Computed values

formula & space group & case & theory & remark & σ$_p$ (direct multiphonon, 300 K, q = -1) [cm²] \\
\hline
bixbyite In2O3 & Ia-3 & Ga on In's site next to a vacancy of In, on the In site with 6 O neighbours at a mean 2.19 Å and the In site with 6 O neighbours at a mean 2.19 Å, net spin 1 μB at charge 0 and 0 μB at charge -1 & DD-r²SCAN + one-dimensional multiphonon theory with HSE06 coupling & the host also self-traps holes; from an extrapolated curve; other routes probably dominate; such values missed their lab check badly, and real capture can be far faster & 7.4e-17 \\